[r²SCAN] monoclinic Ca2Pt2Al3Sn (#8): interband ε2 (0.5 eV) = 62, interband ε2 (0.75 eV) = 40, interband ε2 (1 eV) = 24, interband ε2 (1.25 eV) = 18, interband ε2 (1.5 eV) = 16, interband ε2 (2 eV) = 14
[r²SCAN] orthorhombic Ba5Rh (#51): nearest neighbours (Ba–Rh) = 3.04 Å, nearest neighbours (Ba–Ba) = 3.87 Å
[r²SCAN] hexagonal NaLiCO3 (#174): hole mass (in the ab plane) = 8.5 m_e
[r²SCAN+U] rhombohedral Ca3Cr2(SeO3)6 (#167): calculated band gap = 3.18 eV
[r²SCAN] monoclinic Ni8Rh2Zn (#12): calculated band gap = 0.00 eV
[r²SCAN] τ-boride Mo2Co21B6: volume = 9.7 Å³/atom
[r²SCAN+rVV10] tetragonal Cs2Hg2GeBr4 (#139): electrons per atom (filled shells, Ge 4p) = 2.1, electrons per atom (filled shells, Br 4p) = 5.6, band centre from the valence band top (filled shells, Br 4p) = -2.74 eV
[r²SCAN] tetragonal YTiP (#129): elastic constant (C11) = 189 GPa, elastic constant (C12) = 91.0 GPa, elastic constant (C13) = 62.5 GPa, elastic constant (C33) = 153 GPa, elastic constant (C44) = 79.9 GPa, elastic constant (C66) = 99.3 GPa
[r²SCAN+U] trigonal KNiPuBr6 (#163): sizes of spin moments (with spin-orbit coupling, Ni) = 1.65 μB, sizes of spin moments (with spin-orbit coupling, Pu) = 4.65 μB
[r²SCAN] orthorhombic Fe3Ni (#65): elastic constant (C44) = 43.3 GPa, elastic constant (C55) = 128 GPa, elastic constant (C66) = 128 GPa
[r²SCAN+rVV10] monoclinic Ga2I3 (#14): calculated band gap = 2.52 eV
[r²SCAN] tetragonal TiVH4 (#123): absorption of a small sphere in water (400 to 700 nm) = 20 μm²/μm³, absorption of a small sphere in water (700 to 1350 nm) = 5.4 μm²/μm³
[HSE] trigonal NaMgUBr6 (#163): calculated least direct gap = 3.03 eV
[r²SCAN] Y3IrPtAgIn3 (P-6): states at the Fermi level = 0.62 per eV per atom
[r²SCAN] rhombohedral ordered Cs0.625Rb0.375F (#166): energy of formation = -2.85 eV/atom
[r²SCAN] Ce2Pt4BeSi3 (P-4m2): resistivity times mean free path along worst axis = 58.7 ×10⁻¹⁶ Ω m²
[r²SCAN+U+rVV10] monoclinic K3Na3CuBr8 (#12): largest spin moment within a sphere = 0.51 μB
[r²SCAN] tetragonal La2Pd3InAl4 (#115): permittivity at 633 nm (ε1) = -2.5, permittivity at 633 nm (ε2) = 15
[r²SCAN] tetragonal YMgAu2 (#123): interband ε2 (0.5 eV) = 51, interband ε2 (0.75 eV) = 48, interband ε2 (1 eV) = 28, interband ε2 (1.25 eV) = 19, interband ε2 (1.5 eV) = 18, interband ε2 (2 eV) = 8.6
[r²SCAN] monoclinic CuAsP (#14): bulk modulus = 87 GPa
[HSE] Ba2Sr3CaTe6 (C2/m): calculated band gap = 2.32 eV
[r²SCAN] orthorhombic ZrIr6Zn5 (#65): energy of formation = -0.38 eV/atom
[r²SCAN] cubic CaAcZnGa (#216): unscreened plasma energy of free electrons = 3.77 eV, lowest plasmon = 11.53 eV, plasmonic quality −ε1/ε2 at 633 nm = 0.12, sunlight absorbed by an opaque piece = 37 %, daylight through a 10 nm film = 17 %, mean interband ε2 from 800 to 2500 nm = 34
[r²SCAN] triclinic Li2AgIrCl8 (#2): magnetisation = 0.019 T, spin polarisation at Fermi level = -61 %